Computed values

With PET-MAD-S 1.6 (machine-learned potential), we obtain for Ga2SbN2As [P3m1, No. 156] a shear modulus (Hill average) of 24.63 GPa, a Young's modulus (Hill average) of 67.37 GPa, an elastic constant C11 of 122.9 GPa, an elastic constant C12 of 98.67 GPa, an elastic constant C13 of 46.91 GPa and an elastic constant C33 of 138.1 GPa. Calculations on Mg3Y3AgSi2 [P-62m, No. 189] with PET-OMat-S (machine-learned potential) yield a shear modulus (Hill average) of 47.34 GPa, a Young's modulus (Hill average) of 115.5 GPa, an elastic constant C11 of 125.5 GPa, an elastic constant C12 of 27.12 GPa, an elastic constant C13 of 51.12 GPa and an elastic constant C33 of 108.4 GPa.